Calculated properties

orthorhombic calcium copper oxide CaCu2O3 (space group Cmmm, #65)
functional: DFT (r2SCAN)
E_hull: 41 meV atom⁻¹
E_coh per atom: 4.63 eV per atom
ρ: 5.03 g/cm³

cubic LaMgPd4 intermetallic (space group F-43m, #216)
functional: DFT (r2SCAN)
remark: metallic, and in good metals electrons carry most of the heat
ratio of bulk to shear moduli (K/G): 3.40
speed of longitudinal sound waves: 4.34 km/s
S-wave velocity V_S: 1.99 km/s
average sound velocity: 2.25 km/s
Debye temp.: 252 K
minimum lattice thermal conductivity κ_min: 0.66 W/(m·K)